{"compound": "fluorinated monoclinic ZrO2(-111), with 18.0 F per nm²", "system": "reaction Zr(OH)* + 3 F* → Zr vacancy + ZrF3(OH)(g) at a top Zr atom (originally bonded to 6 F; already out on the surface, 6.4 Å from its lattice site), in a rebuilt form of the surface, 1.33 nm² cell", "method": "HSE06-D3(BJ)//r2SCAN+rVV10", "remark": "not checked against measurements; includes a rearrangement of the surface; the surface has many rebuilt forms, and lower ones may exist; the surface is metastable, as it has a lower form", "desorption energy (E_des) of the etch product [eV]": 2.48}
{"compound": "sixfold-coordinated site on the α-AlF₃ (011̄2) surface", "system": "reaction Al(CO)2* + 3 F* → Al vacancy + AlF3(CO)2(g) at a top Al atom (originally bonded to 6 F), 1.92 nm² cell", "method": "r2SCAN+rVV10", "remark": "not checked against measurements; a state may be metastable", "desorption energy (E_des) of the etch product [eV]": 3.22}